First-principles data

We ran r2SCAN+rVV10 on the reaction Hf(NMe2)4 → C8H23HfN4* + H* (by C-H scission; Hf(NMe2)4 = tetrakis(dimethylamido)hafnium) at a full inhibitor layer of iodoethane (bound by EtI → C2H5* + I*; 2.7 per nm²) on bare Cu(111) (1.48 nm² cell) (remark: the inhibitors move aside, over an unknown barrier) and found that its q<sub>Bader</sub> of the reacting C atom at the transition state is 0.56 e and its q<sub>Bader</sub> of the reacting H atom at the transition state is -0.25 e. When the reaction Mo(CO)6 → Mo(CO)5* + CO* at a full inhibitor layer of butanoic acid (bound by nPrCOOH → C4H7O* + O* + ½ H2; 3.9 per nm²) on Mo (110), bare (simulation cell cross-section 1.54 nm²) is calculated with r2SCAN+rVV10 (remark: an unconfirmed saddle; the inhibitors move aside, over an unknown barrier), the q<sub>Bader</sub> of the reacting C atom at the transition state is 0.52 e. We ran r2SCAN+rVV10 on the reaction butanal → C4H7O* + H* (by C-H scission) on clean C54-TiSi<sub>2</sub>(001) (simulation cell cross-section 1.57 nm²) (remark: other bonds change too; the slab has a lower form) and found that its q<sub>Bader</sub> of the reacting C atom at the transition state is 0.06 e and its q<sub>Bader</sub> of the reacting H atom at the transition state is -0.38 e. We ran r2SCAN+rVV10 on the reaction Ru(chd)(CO)3 → C9H7O3Ru* + H* (by C-H scission; Ru(chd)(CO)3 = tricarbonyl(1,3-cyclohexadiene)ruthenium) at a full inhibitor layer of acetylacetone (enol) (bound by Hacac → C5H7O2* + ½ H2; 2.5 per nm²) on Ru (0001), bare (simulation cell cross-section 1.57 nm²) (remark: the inhibitors move aside, over an unknown barrier) and found that its q<sub>Bader</sub> of the reacting C atom at the transition state is -0.13 e and its q<sub>Bader</sub> of the reacting H atom at the transition state is -0.08 e. When the reaction NH3(g) → NH2* + H* (dissociative adsorption; NH2 goes to the Si atom and H to the C atom) at two bonded surface atoms (bare Si and bare C) on 4H-SiC(11-20) that is otherwise covered with H (periodic surface cell, 1.07 nm²) is calculated with r2SCAN+rVV10, the Bader charge of reacting C (TS) is -2.71 e, the Bader charge of reacting Si (TS) is 2.96 e, the Bader charge of reacting N (TS) is -1.41 e and the Bader charge of reacting H (TS) is 0.42 e. We ran r2SCAN+rVV10 on the reaction BuPO3H2 → C4H10O3P* + H* (by C-H scission; BuPO3H2 = butylphosphonic acid) on Co (0001), bare (simulation cell cross-section 1.47 nm²) and found that its q<sub>Bader</sub> of the reacting C atom at the transition state is -0.92 e and its q<sub>Bader</sub> of the reacting H atom at the transition state is -0.12 e. When the reaction Hf(OiPr)4 → C12H27HfO4* + H* (by C-H scission; Hf(OiPr)4 = tetraisopropoxohafnium) at a full inhibitor layer of bis(dimethylamino)dimethylsilane (bound by SiMe2(NMe2)2 → SiC4H12N* + C2H6N*; 1.3 per nm²) on W (110), bare (simulation cell cross-section 1.48 nm²) is calculated with r2SCAN+rVV10 (remark: an unconfirmed saddle; the inhibitors move aside, over an unknown barrier), the q<sub>Bader</sub> of the reacting C atom at the transition state is -0.25 e and the q<sub>Bader</sub> of the reacting H atom at the transition state is -0.15 e. We ran r2SCAN+rVV10 on the reaction O-AlEt2* + H → O-AlEt(CH2CH2)* + H2 (hydrogen abstraction by a radical; following O-H* + AlEt3 → O-AlEt2* + C2H6; the grafted Al is bonded to one O and one OH of the surface) on α-cristobalite SiO2(101) with 4.9 single silanols per nm² (1.63 nm² cell) (remark: charges from the smooth valence density) and found that its Bader partial charge q of the C reaction center in the transition state is -0.02 e.